Calculated properties

Task: estimate the hybrid DFT (HSE06) result for Sb substituting for Te in Ra2TeF2 (I4/mmm) (1 in 5) (remark: doubtful: the cell's symmetry or starting geometry may have kept it from a lower structure).
Answer: substitution energy E$_{sub}$ 2.7 eV

Task: estimate the DFT (PBEsol) result for Mn replacing Cu (4-fold site) in mcbirneyite (V$_2$Cu$_3$O$_8$) (1-in-6 replacement).
Answer: substitution energy E$_{sub}$ -2.3 eV

Q: What does HSE12 give for W replacing Nb in cubic V$_2$Nb (Fd-3m, cubic) (1-in-8 replacement)?
A: The mean density of states in a window of roughly ±0.4 eV centred on E$_F$ is 0.851 states/eV per atom.

Task: estimate the DFT (r2SCAN) result for a (110)-oriented cubic PbNiTh surface (F-43m, cubic) (9.3 Å thick film).
Answer: surface energy γ 1.3 J/m^2